Calculated properties

| formula | space group | functional | result |
|---|---|---|---|
| Ca₅Rh₂Zn₅ | C2/m | r2SCAN | ω_p 3.61 eV; rms electron group velocity at E_F 4.77 ×10⁵ m/s; resistivity–mean free path product (ρλ) 19.8 ×10⁻¹⁶ Ω m²; minimum plasma frequency 2.85 eV; largest principal plasma frequency 4.06 eV; ρ × λ (best axis) 15.5 ×10⁻¹⁶ Ω m² |
| BaPd₉Ge₂ | I4₁/amd | r2SCAN | ω_p 2.79 eV; rms electron group velocity at E_F 3.80 ×10⁵ m/s; resistivity–mean free path product (ρλ) 25.5 ×10⁻¹⁶ Ω m²; minimum plasma frequency 2.76 eV; largest principal plasma frequency 2.83 eV; ρ × λ (best axis) 24.7 ×10⁻¹⁶ Ω m² |
| Au₆ZnIn | Fmmm | r2SCAN | ω_p 8.09 eV; rms electron group velocity at E_F 11.7 ×10⁵ m/s; resistivity–mean free path product (ρλ) 9.13 ×10⁻¹⁶ Ω m²; minimum plasma frequency 7.50 eV; largest principal plasma frequency 8.39 eV; ρ × λ (best axis) 8.66 ×10⁻¹⁶ Ω m² |
| Sr₃Al₂Sn₂ | Immm | r2SCAN | ω_p 2.30 eV; rms electron group velocity at E_F 4.72 ×10⁵ m/s; resistivity–mean free path product (ρλ) 46.5 ×10⁻¹⁶ Ω m²; minimum plasma frequency 0.91 eV; largest principal plasma frequency 2.82 eV; ρ × λ (best axis) 28.7 ×10⁻¹⁶ Ω m² |
| Ca3GaAlGe2 | Imm2 | r2SCAN | ω_p 2.66 eV; rms electron group velocity at E_F 5.27 ×10⁵ m/s; resistivity–mean free path product (ρλ) 37.7 ×10⁻¹⁶ Ω m²; minimum plasma frequency 1.07 eV; largest principal plasma frequency 3.21 eV; ρ × λ (best axis) 22.9 ×10⁻¹⁶ Ω m² |
| Rh3H8 | Pm-3m | r2SCAN | ω_p 3.83 eV; rms electron group velocity at E_F 3.65 ×10⁵ m/s; resistivity–mean free path product (ρλ) 13.5 ×10⁻¹⁶ Ω m² |
| La₃Al₄ | Immm | r2SCAN | ω_p 2.05 eV; rms electron group velocity at E_F 2.78 ×10⁵ m/s; resistivity–mean free path product (ρλ) 35.2 ×10⁻¹⁶ Ω m²; minimum plasma frequency 1.46 eV; largest principal plasma frequency 2.79 eV; ρ × λ (best axis) 19.3 ×10⁻¹⁶ Ω m² |
| CaMg₂Au₄Ga | R3̄m | r2SCAN | ω_p 5.79 eV; rms electron group velocity at E_F 8.83 ×10⁵ m/s; resistivity–mean free path product (ρλ) 13.4 ×10⁻¹⁶ Ω m²; minimum plasma frequency 5.54 eV; largest principal plasma frequency 5.91 eV; ρ × λ (best axis) 13.0 ×10⁻¹⁶ Ω m² |
| YScP₂ | R3̄m | r2SCAN | ω_p 2.27 eV; rms electron group velocity at E_F 6.76 ×10⁵ m/s; resistivity–mean free path product (ρλ) 65.4 ×10⁻¹⁶ Ω m²; minimum plasma frequency 2.26 eV; largest principal plasma frequency 2.29 eV; ρ × λ (best axis) 64.6 ×10⁻¹⁶ Ω m² |
| Cu5Zn7Ga | Imm2 | r2SCAN | ω_p 5.18 eV; rms electron group velocity at E_F 8.93 ×10⁵ m/s; resistivity–mean free path product (ρλ) 18.0 ×10⁻¹⁶ Ω m²; minimum plasma frequency 4.67 eV; largest principal plasma frequency 5.84 eV; ρ × λ (best axis) 15.0 ×10⁻¹⁶ Ω m² |
| La₃SbSe₂ | Immm | r2SCAN+rVV10 | ω_p 4.31 eV; rms electron group velocity at E_F 6.65 ×10⁵ m/s; resistivity–mean free path product (ρλ) 17.9 ×10⁻¹⁶ Ω m²; minimum plasma frequency 4.11 eV; largest principal plasma frequency 4.53 eV; ρ × λ (best axis) 16.9 ×10⁻¹⁶ Ω m² |
| Ta3Te2Se4 | P-6m2 | r2SCAN+rVV10 | ω_p 1.86 eV; rms electron group velocity at E_F 2.64 ×10⁵ m/s; resistivity–mean free path product (ρλ) 40.8 ×10⁻¹⁶ Ω m²; minimum plasma frequency 0.74 eV; largest principal plasma frequency 2.21 eV; ρ × λ (best axis) 28.8 ×10⁻¹⁶ Ω m² |
| Ti2V3Co | R-3m | r2SCAN | ω_p 2.84 eV; rms electron group velocity at E_F 3.07 ×10⁵ m/s; resistivity–mean free path product (ρλ) 19.5 ×10⁻¹⁶ Ω m²; minimum plasma frequency 2.64 eV; largest principal plasma frequency 3.22 eV; ρ × λ (best axis) 14.4 ×10⁻¹⁶ Ω m² |
| Zr₈Ga₄CN₃ | P3̄m1 | r2SCAN | ω_p 3.28 eV; rms electron group velocity at E_F 4.59 ×10⁵ m/s; resistivity–mean free path product (ρλ) 22.2 ×10⁻¹⁶ Ω m²; minimum plasma frequency 2.59 eV; largest principal plasma frequency 3.57 eV; ρ × λ (best axis) 19.2 ×10⁻¹⁶ Ω m² |
| HfZr₆Zn₅ | Immm | r2SCAN | ω_p 2.45 eV; rms electron group velocity at E_F 2.46 ×10⁵ m/s; resistivity–mean free path product (ρλ) 21.9 ×10⁻¹⁶ Ω m²; minimum plasma frequency 2.31 eV; largest principal plasma frequency 2.65 eV; ρ × λ (best axis) 19.6 ×10⁻¹⁶ Ω m² |
| Ni₃Pd₃S₈ | R3̄m | r2SCAN | ω_p 2.71 eV; rms electron group velocity at E_F 3.26 ×10⁵ m/s; resistivity–mean free path product (ρλ) 23.7 ×10⁻¹⁶ Ω m²; minimum plasma frequency 2.65 eV; largest principal plasma frequency 2.83 eV; ρ × λ (best axis) 22.5 ×10⁻¹⁶ Ω m² |
| Y₅Zn₂Se₂ | Cmce | r2SCAN | ω_p 1.55 eV; rms electron group velocity at E_F 1.82 ×10⁵ m/s; resistivity–mean free path product (ρλ) 40.4 ×10⁻¹⁶ Ω m²; minimum plasma frequency 1.51 eV; largest principal plasma frequency 1.58 eV; ρ × λ (best axis) 38.9 ×10⁻¹⁶ Ω m² |
| Ba₂Au₆Sn₃ | P6̄2m | r2SCAN | ω_p 3.61 eV; rms electron group velocity at E_F 5.59 ×10⁵ m/s; resistivity–mean free path product (ρλ) 23.7 ×10⁻¹⁶ Ω m²; minimum plasma frequency 3.41 eV; largest principal plasma frequency 3.97 eV; ρ × λ (best axis) 19.8 ×10⁻¹⁶ Ω m² |
| Sr₂Ir₃AuGe₄ | P4̄m2 | r2SCAN | ω_p 3.86 eV; rms electron group velocity at E_F 4.37 ×10⁵ m/s; resistivity–mean free path product (ρλ) 15.5 ×10⁻¹⁶ Ω m²; minimum plasma frequency 2.44 eV; largest principal plasma frequency 4.40 eV; ρ × λ (best axis) 12.3 ×10⁻¹⁶ Ω m² |
| YIrSi | P4/nmm | r2SCAN | ω_p 3.08 eV; rms electron group velocity at E_F 4.31 ×10⁵ m/s; resistivity–mean free path product (ρλ) 23.4 ×10⁻¹⁶ Ω m²; minimum plasma frequency 2.88 eV; largest principal plasma frequency 3.17 eV; ρ × λ (best axis) 21.4 ×10⁻¹⁶ Ω m² |
| HfCo₂B₂ | I4/mmm | r2SCAN | ω_p 5.91 eV; rms electron group velocity at E_F 6.47 ×10⁵ m/s; resistivity–mean free path product (ρλ) 9.38 ×10⁻¹⁶ Ω m²; minimum plasma frequency 4.84 eV; largest principal plasma frequency 7.61 eV; ρ × λ (best axis) 6.16 ×10⁻¹⁶ Ω m² |
| VRuIrZn | F4̄3m | r2SCAN | ω_p 2.09 eV; rms electron group velocity at E_F 4.00 ×10⁵ m/s; resistivity–mean free path product (ρλ) 47.6 ×10⁻¹⁶ Ω m² |
| CuAsTeO₆ | P3̄1c | r2SCAN+U | ω_p 0.39 eV; rms electron group velocity at E_F 1.81 ×10⁵ m/s; resistivity–mean free path product (ρλ) 795 ×10⁻¹⁶ Ω m²; minimum plasma frequency 0.35 eV; largest principal plasma frequency 0.41 eV; ρ × λ (best axis) 773 ×10⁻¹⁶ Ω m² |
| Sr₂MgFeO₆ | Fm3̄m | r2SCAN+U | ω_p 2.10 eV; rms electron group velocity at E_F 2.69 ×10⁵ m/s; resistivity–mean free path product (ρλ) 31.6 ×10⁻¹⁶ Ω m²; current spin polarisation P -100 % |